Calculated properties

bixbyite In2O3 [Ia-3], interstitial O next to interstitial O, in its lowest form at each charge by HSE06 (remark: not checked against measurements) -> formation energy change ΔE_form of the defect in charge state 0 for a -1.5% hydrostatic change in cell volume 271 meV, formation energy change ΔE_form of the defect in charge state 0 for a +1.5% hydrostatic change in cell volume -262 meV, change in defect formation energy at -2% biaxial strain in the (001) plane, most favorable orientation, charge state 0 320 meV, change in defect formation energy at +2% biaxial strain in the (001) plane, most favorable orientation, charge state 0 -392 meV, E_form(ε = -1%) − E_form(ε = 0), uniaxial σ ∥ [110], q = 0, lowest-energy orientation 18 meV, E_form(ε = +1%) − E_form(ε = 0), uniaxial σ ∥ [110], q = 0, lowest-energy orientation -115 meV
cubic BAs [F-43m, No. 216], point defect Oᵢ, neutral by HSE06 (partly with r2SCAN force constants) + T-matrix and Boltzmann transport (remark: the same calculation in r2SCAN missed its lab check; from a small supercell, whose images affect the defect strongly; rough, as an atom is too loosely held to be harmonic) -> defect concentration for a 10% reduction in lattice thermal conductivity at room temperature 8.5e+17 per cm³, defect concentration for a 50% reduction in lattice thermal conductivity at room temperature 9e+18 per cm³
beta-Si₃N₄, point defect Al_Si, charge 0, spin 1/2, about Cs symmetry, nucleus: Si with 4 N at 1.73 to 1.74 Å, 3.36 Å from the atom with the most spin, mean of 4 alike by r2SCAN on HSE06 geometries -> N↑ − N↓ in the atom's Voronoi cell 0.000 electrons
Be-Zr co-doped wurtzite AlN with 4.17% Be and 4.17% Zr on the cation sites, stress-free, one quasi-random Al44Be2Zr2N48 cell by LDA (remark: the same calculation in r2SCAN+rVV10 missed its lab check) -> basal-plane high-frequency permittivity ε∞,11, 3 ∥ c 4.67, high-frequency dielectric constant parallel to the c axis 4.92
O interstitial in amorphous In-Ga-O (In:Ga = 1:2), at a site where it rests at charge 0 as a peroxide ion, with O bonded to Ga at 1.90 Å, Ga at 2.05 Å, and O bonded to Ga at 1.97 Å, Ga at 2.01 Å by r²SCAN (remark: a learned potential made the glass; not checked against measurements, and a related check on crystals missed; one site in one model; includes a lasting rearrangement of the glass) -> E(0/2−) - E_VBM 0.86 eV
amorphous In-Ga-Zn oxide (In:Ga:Zn = 5:1:3), O atom (bonded to 3 In and 1 Zn; to 3 In without the defect; 3.58 Å from the defect) at an O vacancy holding two H (charge 0; as two H on metals; the missing O was bonded to 3 In and 1 Zn; nearest metals In at 2.0 Å, In at 2.5 Å, Zn at 2.5 Å, In at 2.7 Å and In at 2.8 Å) by LAK on r2SCAN geometries (remark: such values missed their lab check; a learned potential made the glass; includes a lasting rearrangement of the glass; the sign means little, as η is near 1) -> ¹⁷O NMR quadrupolar coupling parameter C_Q 3.39 MHz
diamond cubic Si [Fd-3m], interstitial W by r2SCAN with HSE06 band edges (remark: a lower state may be missing; a charge may not be stable) -> most positive thermodynamically stable charge state 2 e
acac transfer from adsorbed Al(acac)(CH₃)₂ to the Al/Ir-terminated IrAl(110) surface to leave adsorbed Al(CH₃)₂, acac: acetylacetonate by optB88-vdW//rev-vdW-DF2 (remark: the same calculation in rev-vdW-DF2 missed its lab check; the saddle has no imaginary mode on a rigid slab; the barrier may be far too high, as the path may not begin at the reactant's lowest pose; DFT didn't follow the whole path) -> transition-state level on the energy profile, with the gas-phase reactant as zero -0.42 eV
Ca-Zr co-doped wurtzite AlN with 8.33% Ca and 8.33% Zr on the cation sites, (0001) film at +3% biaxial strain, one quasi-random Al40Ca4Zr4N48 cell by r2SCAN+rVV10 (remark: this method missed its lab check) -> square of the thickness-mode electromechanical coupling factor kt 20.6 %
I atom loss from gaseous SiCl₂I to form SiCl₂ by PBE0-D3(BJ)//ωB97X-D3(BJ) (remark: not checked against measurements) -> dissociation energy at 0 K 1.62 eV
Ag at the coincidence interface between Ru(0001) and β-Si₃N₄(0001), one solute atom per 1.58 nm², matched at 25:3 surface cells, rotated by 30°, Si3N4 strained by 2.6% and 2.6% by r²SCAN (remark: not checked against measurements; an idealized interface, with no sites tried inside the Si3N4) -> impurity segregation energy from substitutional solution in bulk ruthenium, energetically most favourable site (negative if bound) -1.54 eV
polar dissociation of an isolated SiH₂ClBr molecule to SiH₂Br⁺ and Cl⁻ by electron impact by ωB97M-V//ωB97X-D3(BJ) (remark: not checked against measurements) -> thermochemical reaction threshold ΔE(0 K) 8.82 eV
monoclinic La₃Ge₃Cl₂ [C2/m, No. 12], r2SCAN structure, axes b < c < a by r2SCAN + spin-orbit coupling (remark: without dispersion, so weakly bound layers or chains may lie too far apart) -> mean Fermi velocity vF 3.60 ×10⁵ m/s
surface reaction CH₃CH₂I_ads → CH₃CHI_ads + H_ads on single-crystal Cu(111) by rev-vdW-DF2 (remark: not checked against measurements) -> reaction energy with each species adsorbed separately 0.69 eV
clean C(100)-(2×1) surface of diamond, with symmetric dimers, after uptake of 15.8 F atoms/nm², reaction F(g) → F(surface), 1.01 nm² cell by rev-vdW-DF2//r2SCAN+rVV10 (remark: r2SCAN+rVV10 missed its lab check on metals; r2SCAN+rVV10's magnetism here may be an artefact) -> average reaction energy from zero to this coverage -4.76 eV
CH3 adsorbed on Al/Rh-terminated RhAl(110) precovered with 7.9 CH3 per nm², 1.01 nm² cell by rev-vdW-DF2 -> closest C(ads)–Rh(surf) contact 2.21 Å, closest C(ads)–Al(surf) contact 2.46 Å, max. C-H bond length (adsorbate) 1.11 Å